Q: What does GGA-PBEsol give for orthorhombic ordered Mg<sub>0.2</sub>Cd<sub>0.2</sub>Zn<sub>0.6</sub>O (Imm2)?
A: The effective mass of electrons is 0.15 mₑ.

Q: What does GGA-PBEsol give for orthorhombic Nb<sub>2</sub>B<sub>3</sub> (Imm2)?
A: The cell volume per atom is 10.5 Å3/atom.

Task: estimate the DFT-LDA result for rhombohedral CaNi<sub>4</sub>O<sub>8</sub> (R-3m) (biaxially strained by +0.5% in the (0001) plane).
Answer: magnetization M 0.14 μB per atom

Q: What does GGA-PBEsol give for cubic V<sub>6</sub>IrAl (Pm-3) (remark: without LO-TO splitting)?
A: The highest Γ-point phonon frequency is 369 1/cm.

Task: estimate the RPA@r2SCAN result for cubic PtSi<sub>2</sub> (Fm-3m).
Answer: enthalpy of formation -0.35 eV atom⁻¹

Task: estimate the r²SCAN result for trigonal BaTiP<sub>2</sub>S<sub>8</sub> (P-3).
Answer: lattice parameter along the a axis 5.966 Å, unit-cell parameter c 8.643 Å, crystal density 3.139 g/cc, average nearest-neighbor distance 2.193 Å, shortest center-to-vertex distance in the Ba coordination polyhedron 3.458 Å and longest Ba–neighbour distance in the first coordination sphere 3.488 Å

Task: estimate the vdW-DF3-opt1 result for rhombohedral barium fluorosilicate (BaSiF<sub>6</sub>) (R-3).
Answer: calculated minimum direct energy gap 7.766 eV

Q: What does GGA-PBEsol give for monoclinic Cs<sub>2</sub>OsO<sub>2</sub>F<sub>4</sub> (C2/m)?
A: The calculated minimum direct energy gap is 1.180 eV.

Q: What does r2SCAN+D3(BJ) give for monoclinic W<sub>2</sub>SnS<sub>3</sub>Se<sub>3</sub> (Cm)?
A: The crystal density is 7.200 g/cc, the average nearest-neighbor distance is 2.492 Å, the lattice parameter along the a axis is 17.96 Å, the b is 3.349 Å, the unit-cell parameter c is 6.626 Å and the β (conventional cell) is 108.5 deg.

Task: estimate the HSE result for Ca3Zn2Ga (P4/mmm).
Answer: density of electronic states g(E) within roughly 0.2 eV on either side of the Fermi level 0.496 states/eV per atom

Task: estimate the HSEsol result for cubic MgPtPdSn (F-43m).
Answer: density of electronic states g(E) within roughly 0.2 eV on either side of the Fermi level 0.280 states/eV per atom, average v<sub>F</sub> 11.95 10⁵ m/s, arithmetic mean of the Voigt and Reuss shear moduli 42.51 GPa, Young's modulus E in the Hill approximation 116.4 GPa, C<sub>11</sub> 171.8 GPa and C<sub>12</sub> 136.8 GPa

Q: What does rVV10 give for CdI2-type vanadium diiodide ([1-100] axis strained uniaxially by +1.5%)?
A: The magnetization M is 1.00 μB per atom.

Task: estimate the MS1 result for rhombohedral Ca<sub>2</sub>CN<sub>2</sub>O (R-3m).
Answer: effective mass of electrons 0.82 mₑ

Q: What does revTPSS give for monoclinic CaMgC<sub>2</sub>N<sub>4</sub> (P2/m) (remark: doubtful: it includes the strain energy of another functional's geometry)?
A: The E<sub>mix</sub> (ref. MgCN<sub>2</sub> and CaCN<sub>2</sub>, both R-3m) is 27.39 meV atom⁻¹.

Q: What does r²SCAN give for orthorhombic MgCdZnSe<sub>3</sub> (Imm2)?
A: The cell volume per atom is 25.9 Å3/atom.

Q: What does AM05 give for trigonal LiYTe<sub>2</sub> (P-3m1)?
A: The enthalpy of formation is -1.31 eV atom⁻¹.

Task: estimate the r²SCAN result for tetragonal BaCdGaGe<sub>2</sub> (I-4m2).
Answer: cell volume per atom 24.4 Å3/atom

Task: estimate the GGA-PBEsol result for monoclinic ordered In<sub>0.25</sub>Al<sub>0.75</sub>N (Pm) (biaxially strained by +1% in the (010) plane).
Answer: cell volume per atom 11.8 Å3/atom

Task: estimate the r²SCAN result for tetragonal RbYF<sub>4</sub> (P4/mmm).
Answer: lowest ω<sub>opt</sub>(Γ) (< 0 if imaginary) 95.92 1/cm, Tr(κ<sub>L</sub>)/3 at 300 K 4.464 W/m·K, lattice thermal conductivity perpendicular to the c axis at 300 K 5.207 W/m·K, phonon thermal conductivity along the c-axis at 300 K 2.978 W/m·K and κ<sub>l</sub>,avg (300 K, no isotope scattering) 4.471 W/m·K

Task: estimate the r²SCAN result for tetragonal ZrTe<sub>4</sub> (P4/mcc).
Answer: crystal density 6.133 g/cc, average nearest-neighbor distance 2.918 Å, lattice parameter along the a axis 6.639 Å, unit-cell parameter c 7.391 Å and mean distance between the zirconium site and the 8 closest atoms 3.007 Å

Task: estimate the SevenNet-0 (machine-learned potential) result for KPbIrH6 (F-43m).
Answer: enthalpy of formation -0.24 eV atom⁻¹

Q: What does GGA-PBEsol give for Sc2AlN3 (P-3m1)?
A: The compression modulus is 225 GPa.

Task: estimate the HSE result for rhombohedral ordered Al<sub>0.5</sub>Ga<sub>0.5</sub>N (R3m) (+1.6% biaxial (0001) strain at constant perpendicular cell length).
Answer: calculated minimum direct energy gap 3.706 eV

Task: estimate the PET-OMat-S (machine-learned potential) result for CsAgF6 (R-3m) (at 1.5 GPa).
Answer: cell volume per atom 17.9 Å3/atom